With r2SCAN+rVV10, we obtain for YMnInSe₃ [Cmcm, #63] a rigidity modulus of 11.9 GPa, a Young's modulus of 31.7 GPa, a transverse contraction ratio of 0.33, a calculated density of 5.18 g/cc, a hydrostatic bulk modulus of 29.0 GPa and a universal anisotropic index of 14.